1L CuSbP2S6 (CuInP2S6 prototype), relaxed from a polar start, dipole pointing up
functional: r²SCAN+rVV10
remark: not checked against measurements; another form is lower than the polar one
shortest antimony–sulfur distance for 6-coordinate antimony: 2.69 Å
distance from 6-coordinate Sb to its farthest S neighbor: 2.86 Å
Cu–S separation, Cu with coordination 3: 2.22 Å